DFT results

Within HSE06 ΔSCF on r²SCAN+rVV10 geometries, a surface Al atom (bonded to 3 N; 1.9 Å below the adsorbate-free surface's top heavy atom) beside intact adsorbed ZnEt2 on F-covered AlN(0001) (3 F per 4 topmost Al) (1.00 nm⁻² coverage) (remark: its lab check passed, but had no case like this; the slab has an unscreened polarization field; the slab's own field lowers the top's lines by roughly 0.55 eV against the substrate's; at best metastable, as a reacted form is lower; a bond of the surface opens) is found to have an Al 2p3/2 BE shift from the substrate signal of 0.75 eV.
Within r²SCAN ΔSCF on r²SCAN+rVV10 geometries, a surface Al atom (bonded to 3 O, and to S of the adsorbate; level with the adsorbate-free surface's top heavy atom) beside reacted EtSH (split into C2H5S (on Al) and H (on O)) on clean surface of Al$_2$O$_3$ in the amorphous phase (0.90 nm⁻² coverage) (remark: its lab check passed, but had no case like this; one small patch, and a learned potential made the glass; other products may be lower) is found to have an Al 2p3/2 BE shift from the substrate signal of -0.68 eV, an initial-state contribution to the Al 2p3/2 core-level shift relative to the substrate peak of -0.71 eV and a final-state component of the Al 2p3/2 CLS (referenced to the substrate line) of 0.03 eV.